DFT results

* orthorhombic indium monosulfide: DFT (PBEsol) shear modulus (Hill average) 19.85 GPa, Young's modulus (Hill average) 49.60 GPa, Poisson's ratio (Hill average) 0.249, longitudinal speed of sound in a polycrystal 3.357 km/s, transverse speed of sound in a polycrystal 1.940 km/s, elastic Debye temperature 225.1 K
* Na3SeH (Pm-3m): DFT (PBEsol) shear modulus (Hill average) 21.61 GPa, Young's modulus (Hill average) 51.62 GPa, elastic constant C11 58.85 GPa, elastic constant C12 12.78 GPa, elastic constant C44 20.72 GPa, Poisson's ratio (Hill average) 0.194
* YPt2Cu (I4/mmm): MACE-MPA-0 (machine-learned potential) shear modulus (Hill average) 51.34 GPa, Young's modulus (Hill average) 137.5 GPa, elastic constant C11 186.2 GPa, elastic constant C12 125.2 GPa, elastic constant C13 113.2 GPa, elastic constant C33 211.1 GPa
* HfMo₂N₃ (P6₃22, no. 182): PET-OMat-S (machine-learned potential) shear modulus (Hill average) 162.4 GPa, Young's modulus (Hill average) 411.8 GPa, elastic constant C11 427.6 GPa, elastic constant C12 188.9 GPa, elastic constant C13 209.7 GPa, elastic constant C33 642.1 GPa
* CoCu (R3̄m, no. 166): PET-OMat-S (machine-learned potential) shear modulus (Hill average) 68.86 GPa, Young's modulus (Hill average) 181.4 GPa, elastic constant C11 291.6 GPa, elastic constant C12 120.3 GPa, elastic constant C13 93.16 GPa, elastic constant C33 295.3 GPa
* Rb₂TlP (Amm2, no. 38): DFT (PBEsol) shear modulus (Hill average) 7.32 GPa, Young's modulus (Hill average) 19.14 GPa, Poisson's ratio (Hill average) 0.308, longitudinal speed of sound in a polycrystal 2.401 km/s, transverse speed of sound in a polycrystal 1.265 km/s, elastic Debye temperature 126.5 K
* Ba₂La₂SiGe₃ (Cm, no. 8): MACE-MPA-0 (machine-learned potential) shear modulus (Hill average) 23.10 GPa, Young's modulus (Hill average) 57.02 GPa, highest zone-centre vibration of the computed cell 218.3 cm⁻¹, energy of mixing from BaLaSi2 and BaLaGe2 in the Cmcm structure 7.620 meV/atom, Poisson's ratio (Hill average) 0.234, longitudinal speed of sound in a polycrystal 3.466 km/s
* Ba₅Co₅O₁₄ (P3̄m1, no. 164): DFT (PBEsol) shear modulus (Hill average) 51.34 GPa, Young's modulus (Hill average) 134.2 GPa, elastic constant C11 190.8 GPa, elastic constant C12 75.82 GPa, elastic constant C13 72.41 GPa
* Rb₃K₂AgSb₂ (R3̄m, no. 166): MACE-MPA-0 (machine-learned potential) shear modulus (Hill average) 6.15 GPa, Young's modulus (Hill average) 16.31 GPa, elastic constant C11 27.50 GPa, elastic constant C12 11.74 GPa, elastic constant C13 5.42 GPa, elastic constant C33 40.10 GPa
* AsTeS₂ (P1, no. 1): rVV10 shear modulus (Hill average) 5.00 GPa, Young's modulus (Hill average) 13.19 GPa, Poisson's ratio (Hill average) 0.319
* Nb3Rh (Pm-3n): MACE-MPA-0 (machine-learned potential) shear modulus (Hill average) 77.16 GPa, Young's modulus (Hill average) 204.4 GPa, elastic constant C11 327.6 GPa, elastic constant C12 127.5 GPa, elastic constant C44 64.79 GPa, Poisson's ratio (Hill average) 0.325
* PtSe2Br2 (C2/m): rVV10 shear modulus (Hill average) 16.88 GPa, Young's modulus (Hill average) 43.53 GPa, Poisson's ratio (Hill average) 0.289
* MgAg₂SnTe₂Se₂ (Fmm2, no. 42): SevenNet-l3i5 (machine-learned potential) shear modulus (Hill average) 11.06 GPa, Young's modulus (Hill average) 30.29 GPa, highest zone-centre vibration of the computed cell 236.6 cm⁻¹, energy of mixing from MgAg2SnTe4 and MgAg2SnSe4 in the I-42m structure 13.79 meV/atom, Poisson's ratio (Hill average) 0.370, longitudinal speed of sound in a polycrystal 3.234 km/s
* CaNiSi₂ (P6₃/mmc, no. 194): SevenNet-0 (machine-learned potential) shear modulus (Hill average) 20.56 GPa, Young's modulus (Hill average) 56.33 GPa, elastic constant C11 120.9 GPa, elastic constant C12 85.48 GPa, elastic constant C13 52.26 GPa, elastic constant C33 73.46 GPa
* Ge3Si3N8 (P3): MACE-MPA-0 (machine-learned potential) shear modulus (Hill average) 103.2 GPa, Young's modulus (Hill average) 261.3 GPa, elastic constant C11 325.0 GPa, elastic constant C12 116.8 GPa, elastic constant C13 110.6 GPa, elastic constant C33 348.8 GPa
* Ba₅CaO₆ (C2/m, no. 12): MACE-MPA-0 (machine-learned potential) shear modulus (Hill average) 37.35 GPa, Young's modulus (Hill average) 94.43 GPa, highest zone-centre vibration of the computed cell 369.5 cm⁻¹, Poisson's ratio (Hill average) 0.264, longitudinal speed of sound in a polycrystal 4.582 km/s, transverse speed of sound in a polycrystal 2.594 km/s
* Hf₃Zr₃CoIn₂ (P6̄2m, no. 189): PET-OMat-S (machine-learned potential) shear modulus (Hill average) 48.61 GPa, Young's modulus (Hill average) 125.3 GPa, elastic constant C11 160.7 GPa, elastic constant C12 78.06 GPa, elastic constant C13 65.15 GPa, elastic constant C33 156.1 GPa
* MoWCoNi₄Cu (I4mm, no. 107): PET-OMat-S (machine-learned potential) shear modulus (Hill average) 59.86 GPa, Young's modulus (Hill average) 164.7 GPa, highest zone-centre vibration of the computed cell 255.2 cm⁻¹, energy of mixing from W2CoNi4Cu and Mo2CoNi4Cu in the P4/mmm structure -2.549 meV/atom, Poisson's ratio (Hill average) 0.375, longitudinal speed of sound in a polycrystal 5.234 km/s
* In₂PAs (P6̄m2, no. 187): PET-MAD-S 1.6 (machine-learned potential) shear modulus (Hill average) 14.44 GPa, Young's modulus (Hill average) 40.57 GPa, elastic constant C11 99.99 GPa, elastic constant C12 57.04 GPa, elastic constant C13 49.66 GPa, elastic constant C33 125.1 GPa
* Ti12Zn2AlGa (Fm-3): SevenNet-0 (machine-learned potential) shear modulus (Hill average) 18.15 GPa, Young's modulus (Hill average) 51.50 GPa, highest zone-centre vibration of the computed cell 245.3 cm⁻¹, energy of mixing from Ti6ZnGa and Ti6ZnAl in the Pm-3 structure -0.143 meV/atom, Poisson's ratio (Hill average) 0.419, longitudinal speed of sound in a polycrystal 5.043 km/s
* Zr₆NO₂ (Pnnm, no. 58): MACE-MPA-0 (machine-learned potential) shear modulus (Hill average) 78.85 GPa, Young's modulus (Hill average) 205.4 GPa, Poisson's ratio (Hill average) 0.302, longitudinal speed of sound in a polycrystal 6.407 km/s, transverse speed of sound in a polycrystal 3.409 km/s, elastic Debye temperature 448.8 K
* FePtCu₂ (I4̄m2, no. 119): SevenNet-0 (machine-learned potential) shear modulus (Hill average) 40.80 GPa, Young's modulus (Hill average) 112.6 GPa, elastic constant C11 203.0 GPa, elastic constant C12 138.2 GPa, elastic constant C13 140.8 GPa, elastic constant C33 167.9 GPa
* Ti₈Al (I4/mmm, no. 139): EAM (force field) shear modulus (Hill average) 46.03 GPa, Young's modulus (Hill average) 120.7 GPa, elastic constant C11 181.2 GPa, elastic constant C12 46.65 GPa, elastic constant C13 88.08 GPa, elastic constant C33 150.3 GPa
* Pd3Cu2Au3 (Amm2): PET-OMAD-S (machine-learned potential) shear modulus (Hill average) 43.43 GPa, Young's modulus (Hill average) 120.2 GPa, highest zone-centre vibration of the computed cell 206.8 cm⁻¹, energy of mixing from Pd3Cu5 and Pd3Au5 in the Cmmm structure 0.490 meV/atom, Poisson's ratio (Hill average) 0.384, longitudinal speed of sound in a polycrystal 3.967 km/s